formula, theory, remark, result
a-Si65C29N6 (density 2.643 g/cm³), r²SCAN+rVV10, a learned potential made the glass, E-modulus 196 GPa; mean nearest-neighbour bond distance 2.054 angstrom; formation energy per atom 0.114 eV atom⁻¹; mean normal stress (positive in compression) -4.6 GPa
a-Si88H12 (density 2.144 g/cm³), r²SCAN+rVV10, a learned potential made the glass, E-modulus 101 GPa; mean nearest-neighbour bond distance 2.364 angstrom; formation energy per atom 0.243 eV atom⁻¹; mean normal stress (positive in compression) -0.88 GPa
a-C50H50 (density 1.538 g/cm³), r²SCAN+rVV10, a learned potential made the glass, E-modulus 57.6 GPa; mean coordination number ⟨r⟩ 3.39; mean nearest-neighbour bond distance 1.477 angstrom; formation energy per atom 0.0667 eV atom⁻¹; mean normal stress (positive in compression) 4.1 GPa
a-Si68B32 (density 2.021 g/cm³), r²SCAN+rVV10, a learned potential made the glass, E-modulus 101 GPa; mean coordination number ⟨r⟩ 4.40; mean nearest-neighbour bond distance 2.166 angstrom; formation energy per atom 0.382 eV atom⁻¹; mean normal stress (positive in compression) -4.4 GPa
amorphous Si57H43 at 1.769 g/cm³, r²SCAN+rVV10, a learned potential made the glass, E-modulus 46.7 GPa; mean coordination number ⟨r⟩ 3.99; mean nearest-neighbour bond distance 2.343 angstrom; formation energy per atom 0.156 eV atom⁻¹; mean normal stress (positive in compression) 0.82 GPa
a-Si75N25 (density 2.448 g/cm³), r²SCAN+rVV10, a learned potential made the glass, E-modulus 141 GPa; mean coordination number ⟨r⟩ 3.73; mean nearest-neighbour bond distance 2.122 angstrom; formation energy per atom -0.269 eV atom⁻¹; mean normal stress (positive in compression) -1.9 GPa
amorphous B29N25H23Si23 at 1.845 g/cm³, r²SCAN+rVV10, a learned potential made the glass, E-modulus 81.8 GPa; mean nearest-neighbour bond distance 1.768 angstrom; formation energy per atom -0.411 eV atom⁻¹; mean normal stress (positive in compression) 0.77 GPa
a-Si61N25C14 (density 2.462 g/cm³), r²SCAN+rVV10, a learned potential made the glass, E-modulus 164 GPa; mean nearest-neighbour bond distance 1.988 angstrom; formation energy per atom -0.249 eV atom⁻¹; mean normal stress (positive in compression) -5.4 GPa
a-B42Si30N19O9 (density 2.638 g/cm³), r²SCAN+rVV10, a learned potential made the glass, E-modulus 198 GPa; mean coordination number ⟨r⟩ 3.94; mean nearest-neighbour bond distance 1.826 angstrom; formation energy per atom -0.473 eV atom⁻¹; mean normal stress (positive in compression) 1.6 GPa
a-Si71C29 (density 2.454 g/cm³), r²SCAN+rVV10, a learned potential made the glass, E-modulus 159 GPa; mean nearest-neighbour bond distance 2.127 angstrom; formation energy per atom 0.271 eV atom⁻¹; mean normal stress (positive in compression) -6.0 GPa
a-Si91O9 (density 2.335 g/cm³), r²SCAN+rVV10, a learned potential made the glass, E-modulus 111 GPa; mean coordination number ⟨r⟩ 3.81; mean nearest-neighbour bond distance 2.290 angstrom; formation energy per atom -0.120 eV atom⁻¹; mean normal stress (positive in compression) 0.21 GPa
a-B58Si42 (density 2.137 g/cm³), r²SCAN+rVV10, a learned potential made the glass, E-modulus 146 GPa; mean coordination number ⟨r⟩ 4.95; mean nearest-neighbour bond distance 1.996 angstrom; formation energy per atom 0.326 eV atom⁻¹; mean normal stress (positive in compression) -4.5 GPa